hydroxylated wurtzite ZnO(0001) surface with 5.6 OH per nm² in bridge sites, surface Zn atom (bonded to 3 O; 1.4 Å below the adsorbate-free surface's top heavy atom) beside reacted SiH3(NiPr2) (split into C6H16NSi (on O) and H (on Zn)), surface concentration Γ = 0.92 nm⁻²; r²SCAN ΔSCF on r²SCAN+rVV10 geometries (remark: its lab check passed, but had no case like this; the slab has an unscreened polarization field; the slab's own field lowers the top's lines by roughly 0.2 eV against the substrate's; other products may be lower); core-level Zn 2p3/2 binding-energy shift (relative to the substrate's own line) 0.87 eV; initial-state part of the Zn 2p3/2 shift (relative to the substrate's own line) 0.96 eV